Computed values

According to DFT-PBE, the neutral Li_Mn defect in LiMnNbO4 (space group P4_322, #95) (28-atom cell, from the pure elements) has an E_form of -1.47 eV.

At the PET-OMat-S (machine-learned potential) level, the neutral S_Mo defect (site 3 of 3) in Mo3ReS8 (space group Pmm2, #25) (24-atom cell, from the pure elements) (remark: doubtful: it includes the strain energy of another functional's geometry) shows an E_form of 5.95 eV.